{"formula": "monoclinic VAs2 (20-1)", "sg": "C2/m", "case": "As-terminated, with As and V beneath", "xc": "r²SCAN", "displacement of surface arsenic atoms away from the middle of the slab [Å]": -0.04}
{"formula": "cubic Co4B6O13 (110)", "sg": "I-43m", "case": "terminated by half a plane of B, with 2 O beneath", "xc": "r²SCAN+U", "displacement of surface boron atoms away from the middle of the slab [Å]": -0.45}
{"formula": "LaAg2InF8", "sg": "P2/m", "case": "(101) surface, ending in F over F and 2 F", "xc": "r²SCAN", "displacement of surface fluorine atoms away from the middle of the slab [Å]": 0.06}
{"formula": "hexagonal Sr3GaN3 (0001)", "sg": "P6_3/m", "case": "Sr3GaN3-terminated, with Sr3GaN3 beneath", "xc": "r²SCAN", "displacement of surface strontium atoms away from the middle of the slab [Å]": -0.06, "displacement of surface gallium atoms away from the middle of the slab [Å]": 0.08, "displacement of surface nitrogen atoms away from the middle of the slab [Å]": -0.08}
{"formula": "alpha-NaNH2", "sg": "Fddd", "case": "(001) surface, ending in Na over 2 H", "xc": "r²SCAN", "displacement of surface sodium atoms away from the middle of the slab [Å]": -1.43}
{"formula": "tetragonal Fe5SiB2 (101)", "sg": "I4/mcm", "case": "terminated by half a plane of Si, with Fe beneath", "xc": "r²SCAN", "displacement of surface silicon atoms away from the middle of the slab [Å]": 0.05}
{"formula": "BaSe", "sg": "Pm-3m", "case": "(110) surface, ending in BaSe over BaSe", "xc": "r²SCAN+rVV10", "displacement of surface barium atoms away from the middle of the slab [Å]": -0.08, "displacement of surface selenium atoms away from the middle of the slab [Å]": -0.01}
{"formula": "rhombohedral Ca4MgSe5 (10-14)", "sg": "R-3m", "case": "terminated by Se (out of CaSe), with Ca (out of CaSe), Se (out of CaSe), Ca (out of CaSe) and MgSe beneath", "xc": "r²SCAN+rVV10", "displacement of surface selenium atoms away from the middle of the slab [Å]": -0.59}